Calculated properties

With r2SCAN meta-GGA, we obtain for Sn<sub>2</sub>Al<sub>3</sub>Nb<sub>15</sub> (310) [P4<sub>2</sub>/m, tetragonal] a surface energy of 2.26 J/m².

Calculations on RhVS3 [Pnma] with r2SCAN+rVV10 yield a formation energy per atom of -0.86 eV per atom.

Calculations on WO3(N2O4) [P1] with r2SCAN+rVV10 yield a total magnetic moment per atom of 0.00 μ_B/atom.

With r2SCAN+U, we obtain for NiKO<sub>2</sub> [C2/m, monoclinic] a mass per unit volume of 4.57 g cm⁻³.

With r2SCAN+rVV10, we obtain for V<sub>2</sub>OI<sub>2</sub> [I4/mmm, tetragonal] a maximum local magnetic moment of 1.95 Bohr magnetons, a magnetic polarization J of 0.00 T and a FM stabilisation energy against the most favourable competing order of -348 meV per magnetic atom.

With r2SCAN+U, we obtain for VMgSrF<sub>6</sub> [Cccm, orthorhombic] a formation energy per atom of -3.65 eV per atom.

Calculations on MgAl2Se4 [R-3m] with HSE06 hybrid DFT yield a calculated smallest direct band-gap energy E<sub>g</sub>,dir of 2.09 eV.

Calculations on Fe<sub>4</sub>MoTa [F-43m, cubic] with r2SCAN meta-GGA yield a formation energy per atom of 0.01 eV per atom.

With r2SCAN+DMFT at 600 K with a fixed double counting, we obtain for GaFe<sub>2</sub>Y<sub>2</sub>Ge<sub>2</sub>Si [Amm2, orthorhombic] (double counting: fixed, bands: r2scan, kelvin: 600) a magnetic-ion PDOS normalized to the total DOS at the poorer DMFT gap edge (0 when the gap is absent or determined by a wide band) of 0.00 %.

With r2SCAN+U, we obtain for Ti<sub>4</sub>Cr<sub>2</sub>FeLi<sub>11</sub>O<sub>18</sub> [C2/m, monoclinic] a total magnetic moment per atom of 0.00 μ_B/atom.

With HSE06 hybrid DFT, we obtain for Ge<sub>2</sub>SiO<sub>6</sub> [P4<sub>2</sub>/mnm, tetragonal] a volume per atom of 8.7 A^3/atom.

Calculations on SnMo2O7 [C2/c] with r2SCAN+rVV10 (remark: the magnetic order is undecided) yield a FM stabilisation energy against the most favourable competing order of 1.3 meV per magnetic atom.

With r2SCAN meta-GGA, we obtain for NbTa<sub>2</sub>LiO<sub>8</sub> [Cmmm, orthorhombic] a volume per atom of 12.5 A^3/atom.

Calculations on LaYSnSe5 [Pbam] (no spin) with r2SCAN+rVV10 yield a volume per atom of 24.7 A^3/atom.

Calculations on VTe<sub>2</sub> (vanadium(IV) telluride) [Pa-3, cubic] with r2SCAN+rVV10 yield a calculated smallest direct band-gap energy E<sub>g</sub>,dir of 0.47 eV.

Calculations on Co<sub>8</sub>Mg<sub>3</sub>LiCsSi<sub>16</sub>O<sub>40</sub>F<sub>8</sub> [C2, monoclinic] with r2SCAN+U+rVV10 yield a volume per atom of 12.7 A^3/atom.